compound  space group  system  method  result
CoPtIr₂Si₅  P3m1, #156  -  PET-OMat-S (machine-learned potential)  elastic tensor component C44 27.49 GPa; Poisson's ratio (Voigt–Reuss–Hill average) 0.430; isotropic aggregate VP 4.541 km/s; polycrystalline transverse sound velocity 1.595 km/s; Debye temperature (elastic) 218.2 K
SrPt₂GaAl  I-4m2, #119  -  MACE-MPA-0 (machine-learned potential)  elastic tensor component C44 35.30 GPa; Poisson's ratio (Voigt–Reuss–Hill average) 0.354; isotropic aggregate VP 3.521 km/s; polycrystalline transverse sound velocity 1.675 km/s; Debye temperature (elastic) 205.4 K
Na2TiWN4  I-4  -  MACE-MPA-0 (machine-learned potential)  elastic tensor component C44 40.93 GPa; Poisson's ratio (Voigt–Reuss–Hill average) 0.264; isotropic aggregate VP 4.470 km/s; polycrystalline transverse sound velocity 2.532 km/s; Debye temperature (elastic) 339.7 K
YLuSc₂O₆  P-3m1, #164  -  MACE-MPA-0 (machine-learned potential)  elastic tensor component C44 80.61 GPa; Poisson's ratio (Voigt–Reuss–Hill average) 0.305; isotropic aggregate VP 6.478 km/s; polycrystalline transverse sound velocity 3.429 km/s; Debye temperature (elastic) 479.1 K
stannite-type Cu₂CdSiTe₄  -  -  PET-MAD-S 1.6 (machine-learned potential)  elastic tensor component C44 30.42 GPa; Poisson's ratio (Voigt–Reuss–Hill average) 0.316; isotropic aggregate VP 3.766 km/s; polycrystalline transverse sound velocity 1.953 km/s; Debye temperature (elastic) 214.2 K
Er2SbSe  R-3m  -  PET-OMat-S (machine-learned potential)  elastic tensor component C44 54.80 GPa; Poisson's ratio (Voigt–Reuss–Hill average) 0.279; isotropic aggregate VP 3.618 km/s; polycrystalline transverse sound velocity 2.002 km/s; Debye temperature (elastic) 223.7 K
LaPt₂Ga₂  P4/nmm, #129  -  PET-OMAD-S (machine-learned potential)  elastic tensor component C44 38.90 GPa; Poisson's ratio (Voigt–Reuss–Hill average) 0.428; isotropic aggregate VP 3.526 km/s; polycrystalline transverse sound velocity 1.252 km/s; Debye temperature (elastic) 158.8 K
La2CrAlO6  P4/mmm  on the lattice of Ac2CrAlO6  r2SCAN  elastic tensor component C44 114.1 GPa; largest local magnetic moment (spin contribution) 2.487 Bohr magnetons; Poisson's ratio (Voigt–Reuss–Hill average) 0.220; isotropic aggregate VP 7.044 km/s; polycrystalline transverse sound velocity 4.219 km/s; Debye temperature (elastic) 609.2 K
Gd₃O  P6₃22, #182  -  SevenNet-l3i5 (machine-learned potential)  elastic tensor component C44 13.69 GPa; Poisson's ratio (Voigt–Reuss–Hill average) 0.404; isotropic aggregate VP 3.466 km/s; polycrystalline transverse sound velocity 1.389 km/s; Debye temperature (elastic) 166.2 K
Ir₂PtPd  P4/mmm, #123  -  SevenNet-l3i5 (machine-learned potential)  elastic tensor component C44 96.17 GPa; Poisson's ratio (Voigt–Reuss–Hill average) 0.364; isotropic aggregate VP 4.456 km/s; polycrystalline transverse sound velocity 2.061 km/s; Debye temperature (elastic) 280.1 K
Ba₄Fe  Pm-3m, #221  -  r2SCAN  elastic tensor component C44 7.38 GPa; largest local magnetic moment (spin contribution) 2.921 Bohr magnetons; Poisson's ratio (Voigt–Reuss–Hill average) 0.244; isotropic aggregate VP 2.429 km/s; polycrystalline transverse sound velocity 1.413 km/s; Debye temperature (elastic) 122.2 K
La₅Ag₄Al  P4/mmm, #123  -  PET-OMAD-S (machine-learned potential)  elastic tensor component C44 22.56 GPa; Poisson's ratio (Voigt–Reuss–Hill average) 0.420